DFT results

RPBE//r2SCAN+rVV10 run on amorphous AlOF, ligand transfer F* + B(CH3)3 → CH3* + BF(CH3)2, which hands CH3 to a top Al atom (originally bonded to 4 F and 2 O), 1.39 nm² cell (remark: not checked against measurements; one site of one small amorphous model; the starting site has a lower form) finished: adsorption energy before reaction (negative if bound) = 0.55 eV, reaction energy (from the separated reactants to the separated products) = 0.94 eV, reaction energy (from the separated reactants to the adsorbed products, before desorption) = 2.01 eV